Computed values

Ba2BiO8Sb3 (Cm)
functional: rev-vdW-DF2
average distance from Bi to its 4 nearest neighbors: 2.208 Å
average distance from Sb to its 4 nearest neighbors: 2.122 Å